Computed values

Within PBEsol, the band of the antisymmetric C-H stretch of CH3 bonded to N (the 3rd highest in wavenumber of 3 such; 2 modes per cell) at the reacting site after the step O-H* + O-Hf(C5H5)(NMe2)2* → (O)2Hf(C5H5)(NMe2)* + HNMe2 (earlier: HfCp(NMe2)3 binds at O-H and loses NMe2 as HNMe2) on amorphous SiO2 with 4.1 OH per nm² (1.5 nm² cell) (remark: not checked against measurements; one small patch, and a learned potential made the glass; the product may have lower forms; rough, from few k-points) is found to have an in-plane IR intensity per cell (x + y) of 98 km/mol.

Within rev-vdW-DF2, the band of the symmetric Ge-H stretch of GeH3 bonded to Ge (one mode per cell) at the reacting site after the step GeH4(g) → GeH3* + H* (at neighbouring atoms of two dimers in one row (bare Ge and bare Ge)) on pristine Si(001)(2×1) (cell area 2.4 nm²) (remark: not checked against measurements; the product may have lower forms) is found to have an absolute IR intensity A per cell (E-field perpendicular to the surface) of 26 km/mol.